{"formula": "Ti4GeN2S", "sg": "P-6m2, no. 187", "xc": "DFT (r2SCAN)", "unscreened plasma energy of the conduction electrons [eV]": 4.51, "smallest principal value of unscreened ħω_p [eV]": 2.79, "ħω of the lowest plasmon [eV]": 16.51, "localized surface plasmon resonance quality factor −ε_1/ε_2 at 633 nm": 0.20, "fraction of incident sunlight absorbed by an opaque specimen [%]": 40, "fraction of daylight transmitted by a 10-nm-thick film [%]": 26}
{"formula": "La2AuC2", "sg": "C2/c, no. 15", "xc": "DFT (r2SCAN)", "unscreened plasma energy of the conduction electrons [eV]": 2.37, "smallest principal value of unscreened ħω_p [eV]": 1.77, "ħω of the lowest plasmon [eV]": 12.43, "localized surface plasmon resonance quality factor −ε_1/ε_2 at 633 nm": 0.21, "fraction of incident sunlight absorbed by an opaque specimen [%]": 53, "fraction of daylight transmitted by a 10-nm-thick film [%]": 51}